First-principles data

At the HISS level, the (001) face of V11Fe [Immm, no. 71] (6.2 Å film) shows a DOS near EF (about ±0.2 eV) of 0.800 states/eV per atom.